{"compound": "c(4×4)β reconstruction of clean GaAs(001)", "system": "reaction Zn(CH3)2(g) → ZnCH3* + CH3* (dissociative adsorption) at the two atoms of one dimer (bare As and bare As), the dimer is the middle one of its block, 1.28 nm² cell", "method": "transition-state theory on rev-vdW-DF2//r2SCAN+rVV10", "remark": "r2SCAN+rVV10 missed its lab check on barriers; other bonds change too", "log10 of the reaction rate per free site in s⁻¹ from the gas at 1 Torr and 400 °C": -4.8, "log10 of the reaction rate per free site in s⁻¹ from the gas at 1 Torr and 550 °C": -3.5, "log10 of the reaction rate per free site in s⁻¹ from the gas at 1 Torr and 700 °C": -2.6, "common logarithm of the rate constant in s⁻¹ for the adsorbed reactant to cross the barrier at 400 °C": 3.6, "common logarithm of the rate constant in s⁻¹ for the adsorbed reactant to cross the barrier at 550 °C": 5.2, "common logarithm of the rate constant in s⁻¹ for the adsorbed reactant to cross the barrier at 700 °C": 6.4}
{"compound": "alpha-cristobalite SiO2 (101) surface, single silanol coverage 4.9 /nm²", "system": "reaction O-H* + BCl3 → O-BCl2* + HCl (first ligand exchange), 1.63 nm² cell", "method": "transition-state theory on ωB97M-V//r2SCAN+rVV10", "remark": "r2SCAN+rVV10 missed its lab check on barriers; a lower path may exist; other bonds change too", "log10 of the reaction rate per free site in s⁻¹ from the gas at 1 Torr and 100 °C": 4.0, "log10 of the reaction rate per free site in s⁻¹ from the gas at 1 Torr and 200 °C": 3.2, "log10 of the reaction rate per free site in s⁻¹ from the gas at 1 Torr and 300 °C": 2.7, "log10 of the reaction rate per free site in s⁻¹ from the gas at 1 Torr and 400 °C": 2.4}
{"compound": "pristine β-Si3N4(10-10)", "system": "etch step *NH + HBr(g) → Br (on 1 Si) + *NH-H (HBr splitting its H-Br bond; once the site has reacted with 1 HBr), 1.32 nm² cell", "method": "transition-state theory on RPBE//r2SCAN+rVV10", "remark": "not checked against measurements; a barrierless path may exist", "log10 of the reaction rate per free site in s⁻¹ from the gas phase at 1 Torr and 600 °C": 2.0}
{"compound": "H-covered Si(001)-2×1", "system": "reaction Si3H8(g) + H* → Si2H5* + SiH4(g) (exchange with a surface group; the molecule's Si atom gives one of its own H atoms to the leaving group, and takes the surface's) at a surface Ge atom next to Ge, 2.36 nm² cell", "method": "transition-state theory on ωB97M-V//r2SCAN+rVV10 with a CCSD(T) cluster correction", "remark": "not checked against measurements", "log10 of the reaction rate per free site in s⁻¹ from the gas at 1 Torr and 400 °C": -9.8, "log10 of the reaction rate per free site in s⁻¹ from the gas at 1 Torr and 600 °C": -7.3, "log10 of the reaction rate per free site in s⁻¹ from the gas at 1 Torr and 800 °C": -5.7, "log10 of the reaction rate per free site in s⁻¹ from the gas at 1 Torr and 1000 °C": -4.5, "common logarithm of the rate constant in s⁻¹ for the adsorbed reactant to cross the barrier at 400 °C": -2.1, "common logarithm of the rate constant in s⁻¹ for the adsorbed reactant to cross the barrier at 600 °C": 1.3}
{"compound": "Cl-covered Si(110)", "system": "reaction GeCl2(g) + Cl* → GeCl3* (insertion in a surface bond) at a surface Si atom, 1.25 nm² cell", "method": "transition-state theory on HSE06-D3(BJ)//r2SCAN+rVV10", "remark": "not checked against measurements; includes the strain of a crowded layer", "log10 of the reaction rate per free site in s⁻¹ from the gas at 1 Torr and 400 °C": -11.2, "log10 of the reaction rate per free site in s⁻¹ from the gas at 1 Torr and 600 °C": -8.3, "log10 of the reaction rate per free site in s⁻¹ from the gas at 1 Torr and 800 °C": -6.5, "log10 of the reaction rate per free site in s⁻¹ from the gas at 1 Torr and 1000 °C": -5.2, "common logarithm of the rate constant in s⁻¹ for the adsorbed reactant to cross the barrier at 400 °C": -3.6, "common logarithm of the rate constant in s⁻¹ for the adsorbed reactant to cross the barrier at 600 °C": -0.1}
{"compound": "H-terminated Ge(110) (one H per surface Ge atom)", "system": "etch step (*Ge)(*GeH)GeF2 + HCl(g) → (*Ge)GeClF2 + *GeH2 (HCl breaking the Ge-Ge chain bond; once the site has reacted with 1 HF), 1.36 nm² cell", "method": "transition-state theory on rev-vdW-DF2//r2SCAN+rVV10", "remark": "r2SCAN+rVV10 missed its lab check on barriers", "log10 of the reaction rate per free site in s⁻¹ from the gas phase at 1 Torr and 25 °C": -15.9, "log10 of the reaction rate per free site in s⁻¹ from the gas phase at 1 Torr and 250 °C": -7.9, "log10 of the reaction rate per free site in s⁻¹ from the gas phase at 1 Torr and 600 °C": -3.5, "log10 of the rate constant in s⁻¹ for passage from the adsorbed state through the TS at 25 °C": -10.3, "log10 of the rate constant in s⁻¹ for passage from the adsorbed state through the TS at 250 °C": -0.7, "log10 of the rate constant in s⁻¹ for passage from the adsorbed state through the TS at 600 °C": 4.5}